Computed values

SiO2(101) (α-cristobalite, 4.9 single silanols/nm²), reaction O-Si(OEt)3* + H2O2 → O-Si(OEt)2(OOH)* + EtOH (co-reactant's ligand exchange; following O-H* + Si(OEt)4 → O-Si(OEt)3* + EtOH; the grafted Si is bonded to one O of the surface), 1.63 nm² cell / transition-state theory on r2SCAN+rVV10 (remark: this method missed its lab check on barriers; a lower path may exist) / log10 of the rate constant (s⁻¹) for reaction from the adsorbed state at 300 °C: 2.3 / log10 of the rate constant (s⁻¹) for reaction from the adsorbed state at 400 °C: 3.8
β-Si3N4(0001) with 6.0 NH2 and 6.0 NH per nm², etch step (*N)2(*NH)Si(SH) + HF(g) + H2O(g) → (*N)2(*NH)SiF + H2O(g) + H2S(g) (HF replacing SH, with H2O as the proton's relay), 1.50 nm² cell / transition-state theory on HSE06-D3(BJ)//r2SCAN+rVV10 with a ωB97M-V cluster correction (remark: r2SCAN+rVV10 missed its lab check on barriers; a barrierless path may exist; a higher saddle may lie on the way) / log10 of the rate constant in s⁻¹ for reaction from the adsorbed state at 25 °C: -21.7 / log10 of the rate constant in s⁻¹ for reaction from the adsorbed state at 250 °C: -6.7 / log10 of the rate constant in s⁻¹ for reaction from the adsorbed state at 600 °C: 1.3